DFT results

| Compound | Space group | Case | Method | ⟨vF⟩ [×10⁵ m/s] |
|---|---|---|---|---|
| Lu7Pd2Te2 | Imm2, No. 44 | structure optimized with r2SCAN, axes chosen so that b > c > a | PBEsol | 2.58 |
| La3Cd2As6 | C2/m, No. 12 | crystal structure from r²SCAN, cell edges b, c, a in order of increasing length | PBEsol | 11.5 |